Calculated properties

At the r²SCAN molecular dynamics level, the recoil ejection of SiCl from the surface of Cl-modified (100) Si (2×1 reconstruction, starting termination of one H per dimer atom, 5.1 Cl-for-H substitutions per nm²) (1.18 nm² cell, 0 K, one simulation of a 9.554 eV kick along the outward normal to the whole SiCl unit, which is anchored by 3 Si-Si bonds and whose Si sits 1.93 Å below the top atom) shows a kinetic energy of SiCl along the surface normal at t = 121.74 fs of 0.69 eV and a kinetic energy of SiCl along the surface normal at t = 161.34 fs of 0.45 eV.